First-principles data

According to r²SCAN, an interstitial C atom (C(i)) in tetragonal GeSi3 in P-4m2 (alloy with an ordered atomic arrangement) has a distance from the C atom to its nearest neighbour, Si (charge +1) of 1.78 Å, a distance from the C atom to its nearest neighbour, Si (charge 0) of 1.75 Å and a distance from the C atom to its nearest neighbour, Si (charge -1) of 1.77 Å.